Simulation summary

## La3YSb2Se2 in No. 6
PET-OMat-S (machine-learned potential) results
Voigt–Reuss–Hill shear modulus: 30.32 GPa
modulus of elasticity (Hill average): 78.01 GPa
frequency of the highest optical mode at Γ in the computed cell: 163.1 cm^-1
mixing energy relative to La2SbSe and Y2SbSe in the R-3m structure: 6.821 meV atom⁻¹
Poisson's ratio from the Hill-averaged bulk and shear moduli: 0.286
aggregate compressional wave velocity V_P: 4.049 km s⁻¹

## Hg3ZnSeS2Te in No. 8
Stillinger-Weber (force field) results
Voigt–Reuss–Hill shear modulus: 22.28 GPa
modulus of elasticity (Hill average): 59.65 GPa
frequency of the highest optical mode at Γ in the computed cell: 395.3 cm^-1
mixing energy relative to Hg3ZnS3Te and Hg3ZnSe3Te in the R3m structure: 1.456 meV atom⁻¹
Poisson's ratio from the Hill-averaged bulk and shear moduli: 0.338
aggregate compressional wave velocity V_P: 3.523 km s⁻¹

## SrLaAgSn in No. 216
MACE-MPA-0 (machine-learned potential) results
Voigt–Reuss–Hill shear modulus: 21.42 GPa
modulus of elasticity (Hill average): 55.24 GPa
C11: 65.43 GPa
C12: 32.92 GPa
C44: 25.76 GPa
Poisson's ratio from the Hill-averaged bulk and shear moduli: 0.290

## ordered Hg0.6Zn0.4Se in No. 44
PET-MAD-S 1.6 (machine-learned potential) results
Voigt–Reuss–Hill shear modulus: 18.84 GPa
modulus of elasticity (Hill average): 50.41 GPa
Poisson's ratio from the Hill-averaged bulk and shear moduli: 0.338
aggregate compressional wave velocity V_P: 3.311 km s⁻¹
aggregate shear-wave velocity V_S: 1.639 km s⁻¹
elastic Debye temperature θ_D: 183.3 K

## SrN3Br in No. 11
PET-MAD-S 1.6+D3(BJ) (machine-learned potential) results
Voigt–Reuss–Hill shear modulus: 24.32 GPa
modulus of elasticity (Hill average): 61.42 GPa
Poisson's ratio from the Hill-averaged bulk and shear moduli: 0.263
aggregate compressional wave velocity V_P: 4.407 km s⁻¹
aggregate shear-wave velocity V_S: 2.500 km s⁻¹
elastic Debye temperature θ_D: 316.4 K

## Be6S5O in No. 157
SevenNet-l3i5 (machine-learned potential) results
Voigt–Reuss–Hill shear modulus: 55.83 GPa
modulus of elasticity (Hill average): 141.6 GPa
frequency of the highest optical mode at Γ in the computed cell: 642.9 cm^-1
mixing energy relative to BeO and BeS in the P63mc structure: 91.56 meV atom⁻¹
Poisson's ratio from the Hill-averaged bulk and shear moduli: 0.268
aggregate compressional wave velocity V_P: 8.530 km s⁻¹

## KBaSb in F-43m
PET-MAD-S 1.6 (machine-learned potential) results
Voigt–Reuss–Hill shear modulus: 11.12 GPa
modulus of elasticity (Hill average): 28.11 GPa
C11: 38.87 GPa
C12: 10.37 GPa
C44: 9.41 GPa
Poisson's ratio from the Hill-averaged bulk and shear moduli: 0.264

## ordered Sc0.5In0.5N in No. 38
PET-OMAD-S (machine-learned potential) results
Voigt–Reuss–Hill shear modulus: 112.3 GPa
modulus of elasticity (Hill average): 279.0 GPa
Poisson's ratio from the Hill-averaged bulk and shear moduli: 0.242
aggregate compressional wave velocity V_P: 7.097 km s⁻¹
aggregate shear-wave velocity V_S: 4.139 km s⁻¹
elastic Debye temperature θ_D: 598.8 K